HSE predicts that a Bi-on-La substitution (Bi_La) in A-type La2O3 (charge +1, spin 1/2, about C3v symmetry, nucleus: La with 7 O at 2.35 to 2.74 Å, 3.58 Å from the atom with the most spin, mean of 3 alike) (remark: this charge is never the stable one; the isotropic part lacks core polarization) has a ¹³⁹La isotropic hyperfine coupling constant of -4.22 MHz and a b(¹³⁹La) (A∥ = a_iso + 2b) of 0.19 MHz.